Calculated properties

AlPO4 in C2 / DFT (r2SCAN) / calculated bandgap energy: 6.34 eV; vs experiment: AlPO4 (phase not stated): optical gap = 8.1 eV